DFT results

## (0001)-oriented wurtzite-phase ZnO, surface-hydroxylated to 5.6 bridging OH groups/nm², surface Zn atom (bonded to 4 O, and to F of the adsorbate; 1.1 Å below the adsorbate-free surface's top heavy atom) beside intact adsorbed ClF3, coverage 0.92 × 10¹⁴ cm⁻²
r²SCAN on r²SCAN+rVV10 geometries results
remark: the slab has an unscreened polarization field; partly dissociated, with a bond stretched by over 18%; at best metastable, as a reacted form is lower; a bond of the surface opens
ground-state q_Bader(Zn): 1.35 e
final-state Bader charge of Zn, including the core-hole charge: 1.94 e